Computed values

Ag4BaZn2 (I4/mmm, #139) was studied in DFT (r2SCAN), where its calculated band gap equals 0.00 eV.

Within DFT (r2SCAN), Al4Ir5V (P4/mmm, #123) is found to have a maximum integrated spin magnetization within an atomic sphere of 1.01 Bohr magnetons.

Within DFT (r2SCAN), B6Ba6O18SrZr (R-3, #148) is found to have a ratio of bulk to shear moduli (K/G) of 2.02, a P-wave velocity V_P of 4.91 km s⁻¹, a transverse speed of sound of 2.68 km s⁻¹, an average elastic wave velocity v_m of 2.99 km s⁻¹, a Debye temperature of 364 K and a minimum lattice thermal conductivity κ_min of 0.96 W m-1 K-1.

Within DFT (r2SCAN), Al3Pt4Sc2 (Cmce, #64) is found to have a CIELAB lightness L* of 76, an a* of 2, a b* coordinate in CIELAB colour space of 7 and a chroma (C*_ab) of 8.

Sc4InS2 (Cmcm) was studied in DFT (r2SCAN), where its shear modulus equals 47.3 GPa, its Young's modulus equals 120 GPa, its lateral contraction ratio ν equals 0.27, its mass density equals 4.13 g/cm³, its modulus of hydrostatic compression equals 86.3 GPa and its Ranganathan–Ostoja-Starzewski anisotropy index equals 0.71.

LaNi10Sr (Pmmm, #47) was studied in DFT (r2SCAN), where its average volume per atom equals 14.1 Å^3/atom.

Within hybrid DFT (HSE06), ordered Mg0.5Hg0.5Se (Pmn2_1, #31) is found to have a calculated band gap of 1.32 eV.

La6Ir3Ga (P21/m) was studied in DFT (r2SCAN), where its ΔH_f equals -0.70 eV/atom.